Formula  Symmetry  System  Functional  Remark  Result
(1 0 1)-oriented LuRuAl surface  Pnma, #62  -  RPBE  on (101), next to Lu and Ru  RPBE energy barrier for dissociative chemisorption of N₂(g) 0.88 eV; DFT-RPBE N₂ dissociation barrier relative to the adsorbed molecule 1.64 eV; RPBE transition-state energy for N₂ dissociation 0.88 eV; RPBE energy of N₂ fragments coadsorbed on neighboring sites 0.14 eV
Fe2TiAl  Fm-3m  (100) surface  RPBE  on the Fe side of (100), nearest to Fe  RPBE energy barrier for dissociative chemisorption of N₂(g) 0.03 eV
(1 1 0)-oriented CaCu₃Al₂ surface  Cmmm, #65  -  RPBE  on the CaAl side of (110), next to Al and Ca  RPBE energy barrier for dissociative chemisorption of N₂(g) 0.56 eV; DFT-RPBE N₂ dissociation barrier relative to the adsorbed molecule 0.69 eV; RPBE transition-state energy for N₂ dissociation 0.56 eV
(1 1 0)-oriented full-Heusler Co₂CrGe surface  -  -  RPBE  on (110), next to Co and Cr  RPBE energy barrier for dissociative chemisorption of N₂(g) 0.67 eV; DFT-RPBE N₂ dissociation barrier relative to the adsorbed molecule 1.09 eV; RPBE transition-state energy for N₂ dissociation 0.67 eV; RPBE energy of N₂ fragments coadsorbed on neighboring sites -2.27 eV
Sm3Ru2GaGe2  Cmcm  (010) surface  RPBE  on (010), nearest to Ga  RPBE energy barrier for dissociative chemisorption of N₂(g) 0.54 eV; DFT-RPBE N₂ dissociation barrier relative to the adsorbed molecule 1.15 eV; RPBE transition-state energy for N₂ dissociation 0.54 eV; RPBE energy of N₂ fragments coadsorbed on neighboring sites -1.62 eV
Fe2Co3Al  P-3m1  (10-12) surface  RPBE  on (10−12), next to Co and Fe  RPBE energy barrier for dissociative chemisorption of N₂(g) 1.26 eV; RPBE transition-state energy for N₂ dissociation 1.26 eV; RPBE energy of N₂ fragments coadsorbed on neighboring sites -0.78 eV
(0 0 1)-oriented Fe₁₅Co₁₂Cu₂Ga₃ surface  P4/mmm, #123  -  RPBE  on the Fe side of (001), next to Fe  RPBE energy barrier for dissociative chemisorption of N₂(g) 0.88 eV; DFT-RPBE N₂ dissociation barrier relative to the adsorbed molecule 1.19 eV; RPBE transition-state energy for N₂ dissociation 0.88 eV; RPBE energy of N₂ fragments coadsorbed on neighboring sites -1.47 eV
OsIr  P4/nmm  (102) surface  RPBE  on (102), next to Os  RPBE energy barrier for dissociative chemisorption of N₂(g) 1.57 eV; DFT-RPBE N₂ dissociation barrier relative to the adsorbed molecule 1.90 eV; RPBE transition-state energy for N₂ dissociation 1.57 eV
(1 1 0)-oriented Mg₄Ni₄RuRh₃In₄ surface  P4̄3m, #215  -  RPBE  on the Mg2Ni2RuRhIn2 side of (110), next to Mg, Ni and Ru  RPBE energy barrier for dissociative chemisorption of N₂(g) 1.94 eV; DFT-RPBE N₂ dissociation barrier relative to the adsorbed molecule 2.76 eV; RPBE transition-state energy for N₂ dissociation 1.94 eV
(1 0 1)-oriented LaNiIn surface  Pnma, #62  -  RPBE  on (101), with the saddle 0.17 eV below the gas  RPBE energy barrier for dissociative chemisorption of N₂(g) 0.00 eV
NiRh3  Cmcm  (001) surface  RPBE  on (001), nearest to Ni and Rh  RPBE energy barrier for dissociative chemisorption of N₂(g) 2.17 eV; DFT-RPBE N₂ dissociation barrier relative to the adsorbed molecule 2.44 eV; RPBE transition-state energy for N₂ dissociation 2.17 eV
(0 1 0)-oriented Sc₇ZrNiCuGe₆ surface  P1̄, #2  -  RPBE  on (010), with the saddle 0.13 eV below the gas  RPBE energy barrier for dissociative chemisorption of N₂(g) 0.00 eV
(1 0 1)-oriented UNi₂Zn₃ surface  Imm2, #44  -  RPBE  on the Zn side of (101), nearest to U and Zn  RPBE energy barrier for dissociative chemisorption of N₂(g) 1.19 eV
(0001)-oriented Y₂Fe₉Al₈ surface  R3̄m, #166  -  RPBE  on the Al side of (0001), nearest to Fe  RPBE energy barrier for dissociative chemisorption of N₂(g) 0.03 eV
(1 0 1)-oriented LaNiZn surface  Pnma, #62  -  RPBE  on (101), next to La, Ni and Zn  RPBE energy barrier for dissociative chemisorption of N₂(g) 0.12 eV; DFT-RPBE N₂ dissociation barrier relative to the adsorbed molecule 0.63 eV; RPBE transition-state energy for N₂ dissociation 0.12 eV; RPBE energy of N₂ fragments coadsorbed on neighboring sites -1.69 eV
Mn2Os3Si  Immm  (010) surface  RPBE  on (010), next to Mn, Os and Si  RPBE energy barrier for dissociative chemisorption of N₂(g) 1.21 eV; DFT-RPBE N₂ dissociation barrier relative to the adsorbed molecule 1.62 eV; RPBE transition-state energy for N₂ dissociation 1.21 eV; RPBE energy of N₂ fragments coadsorbed on neighboring sites -0.89 eV